First-principles data

| Crystal | Space group | System | Functional | Remark | Result |
|---|---|---|---|---|---|
| monoclinic Ga4Al3As7 | Cm | Cm ordering, 48% unlike pairs | DFT-r2SCAN | - | mh* (harmonic average over directions) 0.186 m_e |
| Ir3RhAl4 | Im-3m | - | RPBE | doubtful: it includes the strain energy of another functional's geometry | formation energy from the elements -0.93 eV/atom |
| KBa4Sb3O | I4/mcm | -2.25% biaxial strain in the (010) plane | DFT-r2SCAN | - | calculated minimum vertical band gap 1.290 eV |
| LiBaBi | P-6m2 | - | DFT-PBE | - | CBM effective mass 0.07 m_e |
| orthorhombic Mn2Zn2N | Cmmm | - | DFT-PBEsol | not the ground state | DOS near EF (about ±0.2 eV) 0.741 states/eV per atom; DOS spin polarization near EF -45.33 %; maximum local spin moment 1.735 μ_B |
| Mg2TiSiO6 | R3 | -3% uniaxial strain along [1-100] | RPBE | - | mh* (harmonic average over directions) 1.647 m_e; energy difference ΔE with respect to the unstrained lattice 7.825 meV per atom; uniaxial stress (tension positive) -8.326 GPa |
| monoclinic CoNi2GeSi2 | Pm | -1.5% biaxial strain parallel to (001) | PET-OMat-S (machine-learned potential) | - | V/N 12.0 Å3/atom |
| orthorhombic Li2GeO3 | Cmc21 | - | PET-OMat-S+D3(BJ) (machine-learned potential) | without LO-TO splitting | top zone-centre optical mode 775 cm^-1 |
| rhombohedral Ba4HfO6 | R-3c | +1% [0001] uniaxial strain | DFT-PBEsol | - | energy difference ΔE with respect to the unstrained lattice 0.900 meV per atom; uniaxial stress (tension positive) 1.712 GPa |
| NbSSe | - | 2D sheet | DFT-PBE | doubtful | work function Φ 5.64 eV |
| monoclinic ordered Ge1.5Si1.5N4 | Cc | +2% biaxial strain parallel to (100) | DFT-PBE | - | average in-plane stress (σxx + σyy)/2 (tensile > 0) 7.179 GPa |
| tetragonal NaCuS | P4/nmm | - | DFT (LDA) | doubtful: the gap is so narrow that the bands may be inverted | mh* (harmonic average over directions) 0.221 m_e |